Simulation summary

Mn4Pt4Ni5 (space group I4/m) by PBEsol+DMFT (remark: not the ground state) → computed bandgap energy 0.00 eV
ordered Zr0.5Ti0.5N (space group I4_1/amd) by DFT (LDA) → computed bandgap energy 0.00 eV
YbPdBi (space group F-43m) by DFT-HSE06 → computed bandgap energy 0.00 eV
KAg3Cl6 (space group Cmmm) by DFT-HSE06 → computed bandgap energy 0.00 eV
CdZn5Se4TeS (space group P3) by DFT-HSE06 → computed bandgap energy 2.43 eV
AgIn(100) slab (space group P2_1/m), film thickness 6.5 Å by HISS → computed bandgap energy 0.00 eV
Ga2AlBAs4(010) slab (space group Cm), film thickness 7.7 Å by HISS → computed bandgap energy 1.69 eV
Ca2SF2(11-20) slab (space group P-3m1), film thickness 9.7 Å by HISS → computed bandgap energy 4.30 eV